- free-standing θ-Al2O3(010) slab (C2/m) with 3 cation layers, Miller indices referred to a 11.8 × 2.9 × 5.6 Å cell, clean surface: r2SCAN+rVV10 (remark: not checked against measurements) energy of the crystal that it was cut from relative to the bulk α (corundum, R-3c) phase 76.9 meV per cation